First-principles data

When Mn5Si3-type Ti5Si3 is calculated with RPBE (remark: not checked against measurements), the aa component of the squared intraband plasma frequency, (ħω_p,aa)² is 4.54 eV² and the c-axis Drude plasma energy squared is 8.23 eV².